Calculated properties

r2SCAN meta-GGA run on AuGe in #194 finished: net magnetic moment μ = 0.00 Bohr magnetons per atom
r2SCAN+rVV10 run on AlIn2As3 in #44 finished: net magnetic moment μ = 0.00 Bohr magnetons per atom
B3LYP run on Hf2Ba3O7 in #139 finished: net magnetic moment μ = 0.00 Bohr magnetons per atom
GGA-PBEsol run on TiSnSi in C2/c finished: net magnetic moment μ = 0.00 Bohr magnetons per atom
r2SCAN+rVV10 run on GaSb2Te4 in R-3m finished: net magnetic moment μ = 0.00 Bohr magnetons per atom
r2SCAN meta-GGA run on AlLu3N2 in #194 finished: net magnetic moment μ = 0.00 Bohr magnetons per atom
r2SCAN meta-GGA run on TiMoN2 in P63/mmc finished: net magnetic moment μ = 0.00 Bohr magnetons per atom
r2SCAN meta-GGA run on IrSr6Na2 in #225 (remark: the magnetic order is undecided) finished: net magnetic moment μ = 0.04 Bohr magnetons per atom
r2SCAN meta-GGA run on Ga3CuSr2 in #191 finished: net magnetic moment μ = 0.00 Bohr magnetons per atom
r2SCAN meta-GGA run on Ni3Sn-type AlLa3 in #194 finished: net magnetic moment μ = 0.00 Bohr magnetons per atom
r2SCAN+D4 run on SiAs4Se4 in #164 finished: net magnetic moment μ = 0.00 Bohr magnetons per atom
r2SCAN+rVV10 run on SnSiTe3 in C2/m finished: net magnetic moment μ = 0.00 Bohr magnetons per atom
r2SCAN meta-GGA run on ZrRhBi in F-43m finished: net magnetic moment μ = 0.00 Bohr magnetons per atom
r2SCAN meta-GGA run on In2BaO4 in #173 finished: net magnetic moment μ = 0.00 Bohr magnetons per atom
r2SCAN+rVV10 run on TaAgS2 in #194 finished: net magnetic moment μ = 0.00 Bohr magnetons per atom
r2SCAN+rVV10 run on Pr4Te3Se in R-3m (remark: 4f moments left out) finished: net magnetic moment μ = 0.00 Bohr magnetons per atom